Computed values

Nb1 O5 Ta1 (P2/m), +2.25% biaxial strain parallel to (001); MACE-MPA-0 (machine-learned potential) (remark: doubtful: it relaxed to a cell whose proportions differ from the given one's by over 8%); elastic strain energy: 3.842 meV atom⁻¹; average in-plane stress (tensile positive): 1.464 GPa
Cd2 Se1 Te1 (P4̄m2), -1.6% biaxial strain parallel to (001); AM05; calculated direct band gap: 0.455 eV
K2Be2AsSb (P-6m2); DFT-PBEsol (remark: without LO-TO splitting); maximum zone-center phonon frequency (no LO-TO splitting): 586 1/cm
C6 Mo1 Nb1 W4 (P6̄m2); PET-OMat-S (machine-learned potential); V/N: 10.7 Å^3/atom
wurtzite aluminum phosphide (P6₃mc), +1% biaxial strain parallel to (0001); MACE-MPA-0 (machine-learned potential); V/N: 21.1 Å^3/atom
Ba1 Ca1 O6 Ti2 (P4/mmm); r2SCAN+D3(BJ)-ATM; electron effective mass m*: 0.62 mₑ
AgCuCoSn (F-43m); DFT-PBEsol; magnetic moment: 0.16 μ_B/atom
Ag1 Cl5 Rb4 (Immm); PET-OMat-S (machine-learned potential); lowest optical phonon frequency at Γ (imaginary shown as negative): -78.42 1/cm
Li3 O12 W4 (Im3̄m); DFT-PBEsol; calculated bandgap: 0.00 eV
Ge2 O6 Ti1 Zr1 (Pmm2); DFT-r2SCAN; ΔEf: -2.39 eV/atom
As5 Ga6 Sb1 (P3m1), +4.5% equibiaxial strain in (112̄0), other strain components zero; GFN1-xTB (tight binding); elastic strain energy: 37.70 meV atom⁻¹; average in-plane stress (tensile positive): 4.876 GPa
Ba1 O2 Sn1 Te1 (P4/mmm); DFT-PBE; bulk elastic modulus: 60 GPa
A-type yttria; DFT-PBE; bulk elastic modulus: 140 GPa; vs measured: Y2O3 (cubic, Ia-3): bulk modulus = 150 GPa
InGaPBi (Cm); SevenNet-l3i5 (machine-learned potential); bulk elastic modulus: 46 GPa
hexagonal boron nitride, uniaxial [11̄00] strain of -2.4%; rev-vdW-DF2 (remark: doubtful); reciprocal of the direction-averaged inverse hole effective mass: 1.138 mₑ
Nb2 S7 Se1 W2 (P3m1), uniaxial [11̄00] strain of +3%; rev-vdW-DF2; calculated bandgap: 0.00 eV
germanium selenide, ultrathin sheet, under an in-plane biaxial strain of +1%; DFT-PBEsol (remark: without LO-TO splitting); maximum zone-center phonon frequency (no LO-TO splitting): 238 1/cm
Zr3Ti2Ge3 (P63/mcm); revTPSS (remark: doubtful: it includes the strain energy of another functional's geometry); ΔEf: -0.94 eV/atom
NbRu (P4/mmm), -0.5% uniaxial strain along [110]; DFT-PBE; DOS near EF (about ±0.2 eV): 1.159 states/eV per atom; average band velocity magnitude at EF: 4.669 10⁵ m/s; elastic strain energy: 0.217 meV atom⁻¹; longitudinal stress in uniaxial tension (+) or compression (−): -0.782 GPa
HfO2 (P42/nmc), -0.75% biaxial strain in the (001) plane; DFT-PBE; elastic strain energy: 2.504 meV atom⁻¹; average in-plane stress (tensile positive): -4.413 GPa
Al1 B4 Cr3 (Pmmm); DFT-PBEsol; longest B bond length in the first coordination shell: 1.732 Å
HfTe (P-6m2); DFT (LDA); lowest optical phonon frequency at Γ (imaginary shown as negative): 184.6 1/cm
In2SeS (C2/m); DFT (LDA) (remark: doubtful: it includes the strain energy of another functional's geometry); total energy with respect to the Pm-ordered phase: 2.674 meV atom⁻¹
Co2 Fe3 Ni1 (P4/mmm), uniaxial [001] strain of +3%; PW91; maximum local spin moment: 2.673 μB